First-principles data

Compound; Space group; System; Functional; Result
AlB2-type ScB2; P6/mmm; (10-11) surface, 4.3 Å film; PBEsol; electronic DOS in a window of about ±0.2 eV centered on the Fermi energy 0.677 states/eV per atom
PdNi3(11-20) surface; R-3m; d_slab = 6.4 Å; vdW-DF2; "electronic DOS in a window of about ±0.2 eV centered on the Fermi energy 1.654 states/eV per atom; spin polarization around the Fermi energy -71.82 %; max. atomic spin moment ms 0.754 μB"
Sc6GeSe2S3(010) surface; C2/m; d_slab = 11.2 Å; PBEsol; electronic DOS in a window of about ±0.2 eV centered on the Fermi energy 0.529 states/eV per atom
Sr2N2F; C2/c; -; PBEsol; electronic DOS in a window of about ±0.2 eV centered on the Fermi energy 0.324 states/eV per atom